With DFT-r2SCAN, we obtain for (110) cleavage of VN (vanadium nitride) (Fm$\bar{3}$m, No. 225) (vanadium and nitrogen in the top layer of each fracture surface, split between planes spaced 1.45 Å apart) (remark: in r2SCAN the structure is unstable, or nearly so, even before it's strained) a number of broken bonds per unit area of 33.7 per nm² and a P-wave modulus perpendicular to the plane of 565 GPa.